At the WC level, Cu₄CdCaO₆ in Pmm2 (remark: doubtful: it includes the strain energy of another functional's geometry) shows a formation energy of -1.10 eV/atom.